Simulation summary

Crystal; Symmetry; Case; Functional; Remark; Result
orthorhombic GeSi3; Fmm2; -; GFN1-xTB (tight binding); -; mean atomic volume 24 Å^3/atom
ZrNiSi; Imma; -; SevenNet-l3i5 (machine-learned potential); -; mean atomic volume 14 Å^3/atom
Mn3PtC; P-4m2; -; DFT-PBEsol; -; "shear sound speed (polycrystalline) 3.191 km/s; Debye characteristic temperature from elastic data 470.6 K"
monteponite (cadmium oxide); -; +2.4% biaxial strain parallel to (001); DFT (r2SCAN); -; lowest q = 0 optical phonon frequency ν_opt (minus sign if imaginary) 198.2 1/cm
Cr3WSb8; P422; -; DFT (LDA); -; calculated VBM–CBM gap 0.0 eV
trigonal Ga2In2PAs3; P3m1; [0001] axis strained uniaxially by +1.2%; PET-OMAD-S (machine-learned potential); -; "strain energy E_s 1.307 meV atom⁻¹; uniaxial tensile stress (negative in compression) 1.385 GPa"
Cu2InScO4; C2/m; on the lattice of Cu2InAlO4; hybrid DFT (HSE06); -; calculated VBM–CBM gap 2.9 eV
tetragonal Na2N3I; P4/mbm; -; DFT (r2SCAN); -; formation enthalpy -0.6 eV/atom
tetragonal MgBeSe2; P-4m2; -; r2SCAN+D4; without LO-TO splitting; highest-frequency Γ mode without LO–TO splitting 512 1/cm
tetragonal TlLa2MgN; P4/mmm; -; hybrid DFT (HSE06); -; DOS near E_F (about ±0.4 eV) 0.257 states/eV per atom
tetragonal ZnCuMo; P4mm; -; hybrid DFT (HSE06); -; formation enthalpy 0.2 eV/atom
tetragonal Ga6RhLa; P4/mmm; -; PET-OMAD-S (machine-learned potential); -; lowest q = 0 optical phonon frequency ν_opt (minus sign if imaginary) 36.60 1/cm
tetragonal SnSi5C6; P-4m2; -; DFT-PBEsol; -; compression modulus 205 GPa
Ag2CdSiO4; I-42m; -; hybrid DFT (HSE06); -; effective mass of electrons 0.34 m_e
rhombohedral PbVO2; R-3m; [1-100] axis strained uniaxially by +3%; DFT (LDA); -; magnetization M 0.4 Bohr magnetons per atom
Cd2Zn3Al; R-3m; -; DFT (r2SCAN); -; "DOS near E_F (about ±0.2 eV) 0.289 states/eV per atom; direction-averaged Drude plasma frequency 8.223 eV; ħω_p,ab 7.250 eV; Drude ħω_p (c-axis component) 9.884 eV; direction-averaged resistivity scaling figure of merit (ρ_0λ) 9.743 10⁻¹⁶ Ω m²; basal-plane resistivity scaling figure of merit (ρ_0λ) 12.02 10⁻¹⁶ Ω m²"